DFT results

r²SCAN+rVV10 predicts that B$_{2}$Ir$_{2}$La in Fddd has a ΔE$_{f}$ of -0.8 eV per atom.
r²SCAN+rVV10 predicts that Ag$_{8}$Hg$_{8}$NiSb$_{7}$Se$_{16}$ in P1 has a ΔE$_{f}$ of -0.1 eV per atom.
r²SCAN+rVV10 predicts that AlLiS$_{2}$ in Pna2$_{1}$ has a ΔE$_{f}$ of -1.5 eV per atom.
r2SCAN predicts that As$_{2}$CaCuO$_{7}$ in P2$_{1}$/c has a ΔE$_{f}$ of -1.7 eV per atom.